Computed values

| formula | system | method | remark | ν̃_harm [cm-1] |
|---|---|---|---|---|
| α-cristobalite SiO2(101) surface with 4.9 single silanol groups per nm² | band of the rock of CH3 bonded to Si (mixed with the antisymmetric Si-C stretch of CH3 bonded to Si; the 3rd highest in wavenumber of 3 such; one mode per cell) at the reacting site before the step O-SiMe3* + BCl3 → O-BCl2* + SiMe3Cl (earlier: SiMe3(NMe2) binds at O-H and loses NMe2 as HNMe2), 1.6 nm² cell | PBEsol | such values missed their lab check in r2SCAN+rVV10 | 670 |